Q: What does r2SCAN give for Cl interstitial migration in Ta2AlC [P63/mmc] (2D migration within the (001) plane, highest saddle point, Cl with 3 Al + 3 Ta + 1 C neighbours, host Al relaxed off-site)?
A: The shortest chlorine-aluminum distance is 2.34 Å, the shortest chlorine-tantalum distance is 2.36 Å, the shortest chlorine-carbon distance is 2.84 Å, the Cl–vacancy distance (vacancy on the nearest ideal Al site) is 1.77 Å and the chlorine hopping distance is 1.92 Å.